According to r2SCAN, monoclinic UPd2Na2Se4 in C2/m has a first-neighbor distance r(Pd–Se) of 2.49 Å, a first-neighbor distance r(U–Se) of 2.79 Å and a first-neighbor distance r(Na–Se) of 3.06 Å.
At the r2SCAN+rVV10 level, triclinic C17H14BrMnN2O4S in P-1 shows a first-neighbor distance r(H–C) of 1.08 Å, a first-neighbor distance r(C–O) of 1.15 Å, a first-neighbor distance r(N–C) of 1.29 Å, a smallest carbon–carbon separation d_min of 1.38 Å, a first-neighbor distance r(C–S) of 1.76 Å and a first-neighbor distance r(Mn–C) of 1.77 Å.
According to r2SCAN+U, rhombohedral Mo3Rb2CsF12 in R-3m has a first-neighbor distance r(Mo–F) of 2.02 Å, a first-neighbor distance r(Rb–F) of 2.72 Å and a first-neighbor distance r(Cs–F) of 2.95 Å.
According to r2SCAN, tetragonal AgVZr in P4/nmm has a smallest vanadium–vanadium separation d_min of 2.59 Å, a smallest silver–silver separation d_min of 2.87 Å and a first-neighbor distance r(Zr–V) of 2.89 Å.
At the r2SCAN level, monoclinic Ra2N2H in C2/c shows a smallest nitrogen–nitrogen separation d_min of 1.29 Å, a first-neighbor distance r(Ra–N) of 2.61 Å and a first-neighbor distance r(Ra–H) of 3.08 Å.
According to r2SCAN+rVV10, orthorhombic MgSrBaSbAs in Cmc21 has a first-neighbor distance r(Mg–As) of 2.70 Å, a first-neighbor distance r(Mg–Sb) of 2.96 Å, a first-neighbor distance r(Sr–As) of 3.12 Å and a first-neighbor distance r(Ba–As) of 3.22 Å.
According to r2SCAN+rVV10, monoclinic In2PbI2Cl2 in C2/m has a first-neighbor distance r(Pb–Cl) of 2.90 Å, a first-neighbor distance r(Pb–I) of 3.20 Å and a first-neighbor distance r(In–I) of 3.27 Å.
According to r2SCAN, tetragonal Sn4Zn in I4/mmm has a first-neighbor distance r(Zn–Sn) of 2.87 Å.
According to r2SCAN, tetragonal BiAg2Ca5 in I4/mcm has a smallest silver–silver separation d_min of 2.81 Å, a first-neighbor distance r(Ca–Ag) of 3.18 Å and a first-neighbor distance r(Ca–Bi) of 3.42 Å.
According to r2SCAN+rVV10, orthorhombic BiCa3Te in Cmce has a first-neighbor distance r(Ca–Te) of 3.07 Å and a first-neighbor distance r(Ca–Bi) of 3.22 Å.
According to r2SCAN, tetragonal NpPmO4 in P4/mbm has a first-neighbor distance r(Np–O) of 2.11 Å and a first-neighbor distance r(Pm–O) of 2.42 Å.
According to r2SCAN, cubic CoMg3Y3 in Fd-3m has a first-neighbor distance r(Y–Co) of 2.69 Å and a smallest magnesium–magnesium separation d_min of 3.04 Å.
According to r2SCAN, trigonal Sc3N2S in P-3m1 has a first-neighbor distance r(Sc–N) of 2.21 Å and a first-neighbor distance r(Sc–S) of 2.60 Å.
According to r2SCAN, TbCo2Si2 in I4/mmm has a first-neighbor distance r(Co–Si) of 2.25 Å and a first-neighbor distance r(Tb–Si) of 3.01 Å.
At the r2SCAN level, rhombohedral Al7Au3Y in R-3c shows a first-neighbor distance r(Au–Al) of 2.57 Å and a first-neighbor distance r(Y–Au) of 3.23 Å.
At the r2SCAN level, tetragonal Ni6SiAs in P4/mmm shows a smallest nickel–nickel separation d_min of 2.45 Å, a first-neighbor distance r(Ni–Si) of 2.45 Å and a first-neighbor distance r(Ni–As) of 2.48 Å.
According to r2SCAN, Sc4AuAsTe2 in P2/m has a first-neighbor distance r(Sc–As) of 2.73 Å, a first-neighbor distance r(Sc–Au) of 2.76 Å and a first-neighbor distance r(Sc–Te) of 2.96 Å.
At the r2SCAN level, tetragonal ordered Zr0.5Ti1.5Ge in I4mm shows a smallest titanium–titanium separation d_min of 2.68 Å, a first-neighbor distance r(Ti–Ge) of 2.70 Å and a first-neighbor distance r(Zr–Ge) of 2.72 Å.
According to r2SCAN+rVV10, monoclinic C12H8FeN4S2 in C2/c has a first-neighbor distance r(C–H) of 1.08 Å, a first-neighbor distance r(C–N) of 1.17 Å, a smallest carbon–carbon separation d_min of 1.38 Å, a first-neighbor distance r(C–S) of 1.64 Å and a first-neighbor distance r(Fe–N) of 1.88 Å.
At the r2SCAN level, Ca2AgZn3 in Fmmm shows a smallest zinc–zinc separation d_min of 2.53 Å, a first-neighbor distance r(Ag–Zn) of 2.63 Å, a first-neighbor distance r(Ca–Zn) of 3.19 Å and a first-neighbor distance r(Ca–Ag) of 3.20 Å.
At the r2SCAN level, tetragonal AgRhY2C in P4/mmm shows a first-neighbor distance r(Rh–C) of 1.93 Å, a first-neighbor distance r(Y–C) of 2.50 Å and a first-neighbor distance r(Y–Ag) of 3.16 Å.
According to r2SCAN, Pd6PtCu5 in Cmmm has a first-neighbor distance r(Pd–Cu) of 2.60 Å and a first-neighbor distance r(Pd–Pt) of 2.70 Å.
According to r2SCAN+rVV10, rhombohedral NpLiBr6 in R-3 has a first-neighbor distance r(Np–Br) of 2.68 Å and a first-neighbor distance r(Li–Br) of 2.73 Å.
At the r2SCAN level, Pd8ZnSb2 in C2/m shows a first-neighbor distance r(Pd–Zn) of 2.58 Å and a first-neighbor distance r(Pd–Sb) of 2.61 Å.